First-principles data

We ran r²SCAN on GaMgLi₂ (F4̄3m) and found that its formation energy is -0.25 eV per atom.
When ThCu₂Ba₂S₅ (C2/m) is calculated with r²SCAN, the formation energy is -1.81 eV per atom.
When CdZnS2 (I-42d) (no spin) is calculated with r²SCAN, the formation energy is -0.89 eV per atom.
When ordered ZnI₁.₅Cl₀.₅ (P222₁) is calculated with r2SCAN+rVV10, the formation energy is -0.73 eV per atom.
When HgBi₂Pb₂Se₅ (R3̄m) is calculated with r²SCAN, the formation energy is -0.46 eV per atom.
When Nd8Ti8O19Se9 (Pm) is calculated with r²SCAN, the formation energy is -2.98 eV per atom.
When InPd₂Sr₂ (C2/c) is calculated with r2SCAN+rVV10, the formation energy is -0.70 eV per atom.
We ran r2SCAN+rVV10 on BiPoBr (P3̄m1) and found that its formation energy is -0.48 eV per atom.
When Os₂TaTb (Fm3̄m) is calculated with r²SCAN, the formation energy is -0.23 eV per atom.
When Ni₂SbTe (P6̄m2) is calculated with r²SCAN, the formation energy is -0.20 eV per atom.
We ran r2SCAN+rVV10 on MgLiBr₃ (R3̄) and found that its formation energy is -1.70 eV per atom.
We ran r2SCAN+rVV10 on Nb3SbTe3 (P63/m) and found that its formation energy is -0.50 eV per atom.